First-principles data

| compound | space group | system | functional | result |
|---|---|---|---|---|
| hexagonal Li₂Ba₂AsBi | P6̄m2, no. 187 | - | DFT-r2SCAN | calculated E_gap 1.03 eV |
| MgCu2-type ScNi₂ | - | -2% uniaxial strain along [001] | DFT-r2SCAN | ρ 6.751 g/cm³; ⟨d_NN⟩ 2.536 Å; shortest Sc nearest-neighbour distance 2.797 Å; first-shell Sc bond distance (max.) 2.961 Å; average lateral strain 0.749 % |